Calculated properties

mBEEF run on Ag2In2GeO6 in No. 12, (010)-oriented surface, 9.5 Å film finished: ionization energy = 4.76 eV
TPSS run on In2AlPAs2 in No. 119, (100)-oriented surface, 4.2 Å film finished: ionization energy = 5.27 eV